With r2SCAN, we obtain for HfNbO4 in #12 an average DOS within approximately ±0.4 eV of the Fermi level of 0.132 states/eV per atom.
With PBEsol, we obtain for Pt2Al9 in #14 (biaxially strained by +2.25% in the (001) plane) an average DOS within approximately ±0.4 eV of the Fermi level of 0.286 states/eV per atom and an average in-plane stress (tensile positive) of 4.448 GPa.
With PBE, we obtain for HfWO4 in #7 an average DOS within approximately ±0.4 eV of the Fermi level of 0.339 states/eV per atom.
Calculations on NbNi9Ga2 in P4/mmm (-1% biaxial strain in the (001) plane) with PW91 (remark: doubtful: the average over energy may be far from the value at the Fermi level itself, and can even change the other way) yield an average DOS within approximately ±0.4 eV of the Fermi level of 0.536 states/eV per atom.
Calculations on platinum disulfide in #205 with r²SCAN+D3(BJ) yield an average DOS within approximately ±0.4 eV of the Fermi level of 0.629 states/eV per atom, a G_VRH of 54.45 GPa, a Young's modulus (Voigt–Reuss–Hill average) of 146.0 GPa, an energy difference ΔE with respect to the octahedral 1T phase of 268.8 meV per atom, a Hill-averaged Poisson ratio of 0.341 and a longitudinal wave speed cL in a polycrystal of 5.101 km s⁻¹.
With r2SCAN, we obtain for HfTa2Nb4N7 in Cm an average DOS within approximately ±0.4 eV of the Fermi level of 0.337 states/eV per atom.
Calculations on ZrTi2FeNi2 in P21/m with LDA yield an average DOS within approximately ±0.4 eV of the Fermi level of 0.772 states/eV per atom.
Calculations on AgIn in #12 with r2SCAN yield an average DOS within approximately ±0.4 eV of the Fermi level of 0.317 states/eV per atom.
With PBEsol, we obtain for MnFe2Pt3Ni6 in #25 (biaxially strained by +1.2% in the (100) plane) an average DOS within approximately ±0.4 eV of the Fermi level of 0.787 states/eV per atom, a spin polarisation near the Fermi level of -35.50 %, a largest local magnetic moment (spin contribution) of 3.405 μ_B, a strain energy of 2.784 meV per atom and an average in-plane stress (tensile positive) of 3.258 GPa.
With MS2, we obtain for NiCo2Se4 in #227 an average DOS within approximately ±0.4 eV of the Fermi level of 0.523 states/eV per atom.
With LDA, we obtain for Mo3VS4Se4 in #156 (biaxially strained by +0.5% in the (0001) plane) an average DOS within approximately ±0.4 eV of the Fermi level of 0.207 states/eV per atom, a spin polarisation near the Fermi level of -5.61 % and a largest local magnetic moment (spin contribution) of 0.305 μ_B.
Calculations on RuMnO4 in #47 (biaxially strained by -3% in the (001) plane) with r2SCAN yield an average DOS within approximately ±0.4 eV of the Fermi level of 0.295 states/eV per atom, a spin polarisation near the Fermi level of 5.50 % and a largest local magnetic moment (spin contribution) of 2.787 μ_B.